DFT results

| Crystal | Symmetry | Theory | Electron effective mass for density of states calculations [mₑ] | Electron effective density of states (Nc) at 300 K [per cm³] | Energy of the next conduction band above the lowest one [eV] | mh [mₑ] | Hole density-of-states effective mass [mₑ] | Hole effective density of states (Nv) at 300 K [per cm³] |
|---|---|---|---|---|---|---|---|---|
| NaIn(SeO4)2 | C2/m | r2SCAN | 0.53 | 9.6e+18 | 1.78 | 2.9 | 3.9 | 1.9e+20 |